Computed values

Co3Ni2Si10 (C2/m) was studied in MACE-MPA-0 (machine-learned potential), where its shear modulus (Hill average) equals 67.93 GPa and its Young's modulus (Hill average) equals 182.2 GPa.

ordered Ga0.5Al1.5O3 (R-3) was studied in GGA-PBEsol, where its shear modulus (Hill average) equals 118.1 GPa, its Young's modulus (Hill average) equals 294.1 GPa, its elastic constant C11 equals 427.9 GPa, its elastic constant C12 equals 137.1 GPa and its elastic constant C13 equals 77.10 GPa.

KAgGeF6 (F-43m) was studied in GGA-PBE, where its shear modulus (Hill average) equals 9.59 GPa, its Young's modulus (Hill average) equals 26.51 GPa, its elastic constant C11 equals 58.94 GPa, its elastic constant C12 equals 26.87 GPa and its elastic constant C44 equals 6.71 GPa.

Within rev-vdW-DF2, Hg2SeTe (R3m) is found to have a shear modulus (Hill average) of 10.60 GPa, a Young's modulus (Hill average) of 29.16 GPa, an elastic constant C11 of 57.52 GPa, an elastic constant C12 of 31.70 GPa, an elastic constant C13 of 27.86 GPa and an elastic constant C33 of 63.00 GPa.